Simulation summary

We ran HSE06 on YScZnIn (space group P42/mmc) and found that its density of states within about 0.4 eV of the Fermi energy is 0.505 states/eV per atom.

We ran r2SCAN+D3(BJ) on InSb₂Se₄ (space group Cm, monoclinic) (R3m-ordered) and found that its density of states within about 0.4 eV of the Fermi energy is 0.371 states/eV per atom and its energy per atom referenced to the C2/m-ordered phase with 40% unlike pairs is 15.70 meV per atom.